Formula, Symmetry, Case, Functional, B0 [GPa]
YTiNi, Pnma, -, DFT (r2SCAN), 92
TeAsI, C2/m, -, PET-OMat-S+D3(BJ) (machine-learned potential), 20
V4Co, Fmmm, at 12 GPa, DFT (r2SCAN), 253
Mg5In, Amm2, -, DFT (r2SCAN), 42
Co4P4Se3S, R3, -, PET-OMat-S (machine-learned potential), 139
RhPdP, P4/nmm, on the lattice of RhPdAs, hybrid DFT (HSE06), 100
MnAu5Al, P4/mmm, -, DFT (r2SCAN), 129
PdSnSe4, C2/m, started as C2/m, rev-vdW-DF2, 42